Calculated properties

According to rVV10, rhombohedral SnSe [R-3m, no. 166] has an energy of formation of -0.40 eV per atom. In the lab, SnSe (Pnma) shows a formation enthalpy of -88.7 kJ/mol (298.15 K).